First-principles data

Q: What does PBEsol give for BaSrTiHfO6 (space group #82) (remark: doubtful: the cell and its end members may not have kept one structure)?
A: The energy relative to the composition-weighted average of Sr2TiHfO6 and Ba2TiHfO6 in their I4/m forms is 8.707 meV per atom.